Within derived from perturbation theory for the dielectric response (r2SCAN), ScInS3 (space group Cmc21) is found to have a largest principal refractive index of 2.64 and a mean Born charge of In of 2.80 e. monoclinic Bi3LaTe6 (space group P21/m, no. 11) was studied in derived from perturbation theory for the dielectric response (r2SCAN), where its largest principal refractive index equals 4.04 and its mean Born charge of Bi equals 4.69 e. Within derived from perturbation theory for the dielectric response (r2SCAN), rhombohedral Bi2Sb2Te3Se3 (space group R3m, no. 160) is found to have a largest principal refractive index of 5.09 and a mean Born charge of Bi of 5.70 e. Within derived from perturbation theory for the dielectric response (r2SCAN), monoclinic ordered Bi2Te0.5S2.5 (space group C2/m, no. 12) is found to have a largest principal refractive index of 4.52 and a mean Born charge of Bi of 6.02 e. trigonal CuBiTe2 (space group P3m1, no. 156) was studied in derived from perturbation theory for the dielectric response (r2SCAN), where its largest principal refractive index equals 5.47 and its mean Born charge of Bi equals 6.13 e.